| crystal | space group | functional | remark | result | observed |
|---|---|---|---|---|---|
| rhombohedral lanthanum aluminate | R-3c, no. 167 | MS2 | - | energy of formation -3.45 eV/atom | formation enthalpy = -1801.6 kJ/mol (perovskite, 298 K) |
| pyrochlore Sn2Ta2O7 | - | r²SCANh | - | calculated band gap 2.25 eV | - |
| bismuth germanate (Bi4Ge3O12) | I-43d, no. 220 | SCAN | - | bulk modulus 61 GPa | - |
| Ca2InNbO6 | P21/c | B3LYP | of the electrons alone, at long wavelengths | refractive index 2.04; birefringence 0.0218 | - |